Crystal, Symmetry, Case, Method, Result
CuDyGe3, Cmmm, -, DFT-r2SCAN, volume 18.6 Å³/atom
magnesium metaborate, C2/c, -, diffusion Monte Carlo on cohesion (with LDA's fixed nodes), cohesive energy by diffusion Monte Carlo 6.31 eV per atom
Sn8Tl4MgCs4, C2/m, non-spin-polarized, DFT-r2SCAN, density 5.71 g/cm³; cohesive energy 2.49 eV/atom
HfV(BO3)2, R-3, -, r²SCAN+U, density 5.71 g/cm³; energy above competing phases -5 meV/atom
NiPtS2, Pmc21, -, r²SCAN+rVV10, calculated least direct gap 0.48 eV
Ru2Sm2Ce, C2/c, (0 2 1) facet, DFT-r2SCAN, surface energy 0.98 J/m2
MoGaO2, P2_1/m, -, DFT-r2SCAN, volume 11.9 Å³/atom
TiOF2, Imma, -, r²SCAN+rVV10, net magnetic moment 0.00 μB/atom